Calculated properties

| crystal | space group | system | method | result | measured |
|---|---|---|---|---|---|
| TmMgGa | P-62m | - | r2SCAN meta-GGA | D_calc 6.74 g/cm3; energy above the convex hull of competing phases -38 meV atom⁻¹; Fermi-level density of states 0.11 per eV per atom | - |
| Ba₂RhO₄ | I4/mmm, No. 139 | - | r2SCAN meta-GGA | D_calc 6.86 g/cm3; energy above the convex hull of competing phases 10 meV atom⁻¹; cohesive energy 5.13 eV atom⁻¹; Fermi-level density of states 0.40 per eV per atom | - |
| AuGa | Pnma, No. 62 | - | DFT-LDA | D_calc 13.12 g/cm3; energy above the convex hull of competing phases -31 meV atom⁻¹; Fermi-level density of states 0.25 per eV per atom | - |
| BaAg2GeTe4 | I222 | - | r2SCAN+rVV10 | D_calc 6.08 g/cm3; energy above the convex hull of competing phases 18 meV atom⁻¹; cohesive energy 3.42 eV atom⁻¹; Fermi-level density of states 0.05 per eV per atom | - |
| LaBi2O4Cl | P21/c | - | r2SCAN meta-GGA | D_calc 7.36 g/cm3; energy above the convex hull of competing phases -30 meV atom⁻¹; cohesive energy 4.82 eV atom⁻¹ | - |
| HfOS | P213 | - | r2SCAN+rVV10 | D_calc 8.28 g/cm3; energy above the convex hull of competing phases -19 meV atom⁻¹; cohesive energy 7.06 eV atom⁻¹ | - |
| MgMo₂O₅ | Cmcm, No. 63 | - | r2SCAN meta-GGA | D_calc 4.96 g/cm3; energy above the convex hull of competing phases 225 meV atom⁻¹; cohesive energy 5.54 eV atom⁻¹ | - |
| Sr₆Cu₃N₅ | P4₂mc, No. 105 | - | r2SCAN meta-GGA | D_calc 4.79 g/cm3; energy above the convex hull of competing phases -14 meV atom⁻¹; cohesive energy 3.93 eV atom⁻¹ | - |
| NiSbAs | P213 | - | r2SCAN meta-GGA | D_calc 7.81 g/cm3; energy above the convex hull of competing phases 37 meV atom⁻¹; cohesive energy 3.55 eV atom⁻¹; Fermi-level density of states 0.27 per eV per atom | - |
| Hf₅BN₄ | I4/m, No. 87 | - | r2SCAN meta-GGA | D_calc 13.23 g/cm3; energy above the convex hull of competing phases -1 meV atom⁻¹; cohesive energy 7.43 eV atom⁻¹; Fermi-level density of states 0.23 per eV per atom | - |
| SrAg₃Sb₂ | C2/m, No. 12 | - | r2SCAN meta-GGA | D_calc 7.33 g/cm3; cohesive energy 2.95 eV atom⁻¹; Fermi-level density of states 0.496 per eV per atom | - |
| delafossite cuprous chromite | - | - | r2SCAN+U+rVV10 | D_calc 5.66 g/cm3; energy above the convex hull of competing phases -59 meV atom⁻¹ | - |
| CeNiBC | P4/nmm | - | r2SCAN meta-GGA | D_calc 7.31 g/cm3; energy above the convex hull of competing phases -6 meV atom⁻¹; cohesive energy 6.11 eV atom⁻¹; Fermi-level density of states 0.95 per eV per atom | - |
| V2WO6 | P42/mnm | - | r2SCAN+U | D_calc 6.61 g/cm3; energy above the convex hull of competing phases -35 meV atom⁻¹ | density 6.64 g/cm³ (trirutile, powder, X-ray density) |
| MgAl₁₀O₁₆ | Cm, No. 8 | - | r2SCAN meta-GGA | D_calc 3.64 g/cm3; energy above the convex hull of competing phases 72 meV atom⁻¹; cohesive energy 6.30 eV atom⁻¹ | - |
| rock-salt LaSb | Fm-3m | no spin | r2SCAN meta-GGA | D_calc 6.12 g/cm3; cohesive energy 4.77 eV atom⁻¹; Fermi-level density of states 0.059 per eV per atom | LaSb (Fm-3m): cohesive energy 4.73 eV per atom (heats of formation) |
| jervisite (NaScSi₂O₆) | - | - | r2SCAN meta-GGA | D_calc 3.21 g/cm3; energy above the convex hull of competing phases -32 meV atom⁻¹; cohesive energy 6.31 eV atom⁻¹ | - |
| Mn₂Ga₃ | P3̄m1, No. 164 | - | r2SCAN meta-GGA | D_calc 6.63 g/cm3; energy above the convex hull of competing phases 53 meV atom⁻¹; cohesive energy 3.15 eV atom⁻¹; Fermi-level density of states 0.34 per eV per atom | - |
| PrOs | Pnma | - | r2SCAN meta-GGA | D_calc 10.61 g/cm3; energy above the convex hull of competing phases 33 meV atom⁻¹; Fermi-level density of states 0.61 per eV per atom | - |
| VO2(B) | C2/m | - | r2SCAN+U | D_calc 4.03 g/cm3; Fermi-level density of states 0.25 per eV per atom | density 4.05 g/cm³ (VO2(B)) |
| LaAg₂Bi₂ | Cmcm, No. 63 | - | r2SCAN+rVV10 | D_calc 9.93 g/cm3; energy above the convex hull of competing phases 32 meV atom⁻¹; cohesive energy 3.66 eV atom⁻¹; Fermi-level density of states 0.26 per eV per atom | - |
| BaNi₈As₄ | I4/m, No. 87 | - | r2SCAN meta-GGA | D_calc 7.83 g/cm3; energy above the convex hull of competing phases 18 meV atom⁻¹; cohesive energy 4.36 eV atom⁻¹; Fermi-level density of states 0.63 per eV per atom | - |
| LuGa | Cmcm | - | r2SCAN meta-GGA | D_calc 9.18 g/cm3; energy above the convex hull of competing phases -57 meV atom⁻¹; cohesive energy 4.26 eV atom⁻¹; Fermi-level density of states 0.53 per eV per atom | - |
| CaAl2O4 | P21/m | - | r2SCAN meta-GGA | D_calc 3.63 g/cm3; energy above the convex hull of competing phases -11 meV atom⁻¹; cohesive energy 6.27 eV atom⁻¹ | CaAl2O4 (P21/c): density 2.98 g/cm³ |
| CaB₂C₆ | P6/mmm, No. 191 | - | r2SCAN meta-GGA | D_calc 2.15 g/cm3; energy above the convex hull of competing phases 34 meV atom⁻¹; cohesive energy 6.90 eV atom⁻¹; Fermi-level density of states 0.04 per eV per atom | - |
| zinc-blende Ge₀.₅Si₀.₅ | F4̄3m, No. 216 | - | r2SCAN+rVV10 | D_calc 3.95 g/cm3; energy above the convex hull of competing phases 13 meV atom⁻¹; cohesive energy 4.43 eV atom⁻¹ | - |
| KCrF₆ | R3̄, No. 148 | - | r2SCAN+U | D_calc 3.09 g/cm3; energy above the convex hull of competing phases -51 meV atom⁻¹ | - |
| WC-type niobium nitride | - | - | r2SCAN meta-GGA | D_calc 8.17 g/cm3; energy above the convex hull of competing phases 6 meV atom⁻¹; cohesive energy 6.94 eV atom⁻¹; Fermi-level density of states 0.08 per eV per atom | NbN (NaCl type, Fm-3m): density 8.4 g/cm³, cohesive energy 7.49 eV per atom |
| SrScSi₄N₇ | P6₃mc, No. 186 | - | r2SCAN meta-GGA | D_calc 3.94 g/cm3; energy above the convex hull of competing phases -24 meV atom⁻¹; cohesive energy 5.97 eV atom⁻¹ | - |
| LaIr2O6 | P-31m | - | r2SCAN meta-GGA | D_calc 8.38 g/cm3; energy above the convex hull of competing phases 56 meV atom⁻¹; cohesive energy 5.57 eV atom⁻¹ | - |
| sulvanite-type copper vanadium telluride | - | - | r2SCAN+rVV10 | D_calc 6.25 g/cm3; energy above the convex hull of competing phases -26 meV atom⁻¹; cohesive energy 3.69 eV atom⁻¹ | - |
| LiLaBi₂ | P4/nmm, No. 129 | - | r2SCAN meta-GGA | D_calc 8.13 g/cm3; energy above the convex hull of competing phases -17 meV atom⁻¹; cohesive energy 3.42 eV atom⁻¹; Fermi-level density of states 0.28 per eV per atom | - |